formula; functional; remark; result
dissociation step *Co(CH2CHCH2)(CO) → *Co(CO) + *CH2CHCH2 on the (110) facet of CoSi2 terminated by both Co and Si; harmonic transition-state theory on optB88-vdW//rev-vdW-DF2; "the same calculation in rev-vdW-DF2 missed its lab check on barriers; a much lower path may exist"; "log10 of the forward rate constant in s⁻¹ (200 °C) -1.1; log10 of the forward rate constant in s⁻¹ (300 °C) 1.3; log10 of the forward rate constant in s⁻¹ (400 °C) 2.9; log10 of the backward rate constant in s⁻¹ (300 °C, per site at unit coverages) -9.3"
the reaction AlCl3* → AlCl2* + Cl* on Al/Sc-terminated Al3Sc(111); r²SCAN+rVV10//rev-vdW-DF2; the same calculation in rev-vdW-DF2 missed its lab check; "activation barrier from the adsorbed reactant 0.13 eV; energy of the transition state relative to the gas-phase reactant -1.72 eV"
gas-phase dissociative ionization e⁻ + GaCl2(NMe3) → GaCl2 + NMe3⁺ + 2 e⁻; B2GP-PLYP-D3(BJ)//ωB97X-D3(BJ); not checked against measurements; thermochemical threshold energy at 0 K 9.00 eV
dissociation of gaseous AsH2Br⁺ into AsH2 and Br⁺; ωB97M-V//ωB97X-D3(BJ); not checked against measurements; dissociation energy at 0 K 4.59 eV